Computed values

According to PBEsol, the (100) surface of AgAl intermetallic (C2/m) (8.2-Å-thick slab) has an E$_{vac}$ − E$_{F}$ of 4.49 eV. At the LDA level, the (100) surface of strontium iridium cobalt boride SrIrCoB$_{2}$ (I$\bar{4}$m2) (3.7-Å-thick slab) (remark: doubtful) shows an E$_{vac}$ − E$_{F}$ of 4.92 eV. According to LDA, the (11-20) surface of HfTeH2 (R3m) (8.9 Å film) has an E$_{vac}$ − E$_{CBM}$ of 4.20 eV. At the PBEsol+DMFT level, the (001) surface of Co2Ge (P4/nmm) (17.5 Å film) shows a largest long-lived d-shell local moment in the paramagnetic state of 1.058 μB, a largest instantaneous d-shell moment m$_{inst}$ of 1.618 μB and a QP mass enhancement of 2.170. According to PBEsol, RhPt$_{2}$Zn intermetallic (I4/mmm) has an incompressibility of 241 GPa. At the r²SCAN level, the (10$\bar{1}$1) surface of V$_{6}$Fe$_{7}$ intermetallic (R$\bar{3}$m) (7.8-Å-thick slab) (remark: doubtful) shows a density of states within about 0.2 eV of the Fermi energy of 0.808 states/eV per atom, a degree of spin polarisation around E$_{F}$ of -6.42 % and a max. atomic spin moment m$_{s}$ of 3.217 μB. According to LDA, titanium-site hafnium in TiNbCo$_{6}$ intermetallic (Fm$\bar{3}$m) (1 in every 4 substituted) has a density of states within about 0.4 eV of the Fermi energy of 1.300 states/eV per atom. At the r²SCAN level, the (010) surface of In$_{3}$Al$_{2}$N$_{3}$P$_{2}$ (Cm) (7.2-Å-thick slab) shows a surface energy per unit area of 0.90 J/m². According to PBEsol, nickel-site iron in nickel bismuth fluoride NiBiF$_{5}$ (C2/c) (1 in every 4 substituted) (remark: not the ground state) has a calculated largest energy gap near the Fermi level of 0.903 eV and a calculated E$_{gap}$ (HOMO-LUMO) of 0.042 eV. According to HSE06, the barium gallium germanide BaGa$_{2}$Ge$_{2}$ (Cmcm) has a calculated band gap of 0.00 eV. At the PBEsol level, a neutral copper-site vacancy (site 3 of 3) in Sc$_{3}$Cu$_{2}$Zn intermetallic (P$\bar{3}$m1) (cell size N$_{atoms}$ = 36) shows a density of states within about 0.4 eV of the Fermi energy of 0.936 states/eV per atom. According to r²SCAN, the (010) surface of rubidium zinc germanide Rb$_{2}$ZnGe (Cmcm) (15.7-Å-thick slab) has an E$_{vac}$ − E$_{F}$ of 2.41 eV.